DFT results

amorphous InGaZnO₄, Zn atom (bonded to 4 O; 2.91 Å from the defect) at interstitial H (charge -1; as H on metal; nearest metals Ga at 1.7 Å, Zn at 1.8 Å, Ga at 2.9 Å, Zn at 2.9 Å and Ga at 3.2 Å) by LAK on r²SCAN geometries (remark: such values missed their lab check; a learned potential made the glass; usually not the lowest form at this charge) → ⁶⁷Zn C_Q -23.4 MHz